Formula	Symmetry	Case	Theory	Distance from the B atom to its nearest neighbour, P (charge 0) [Å]	Displacement of the B atom from the lattice site (charge 0) [Å]
InAl3P4	P-43m	B on In's site, an ordered alloy	r2SCAN	2.07	0.02